Computed values

rhombohedral Sc4Ni2Cu [R-3m] | r²SCAN | resistivity times mean free path along worst axis 14.7 ×10⁻¹⁶ Ω m²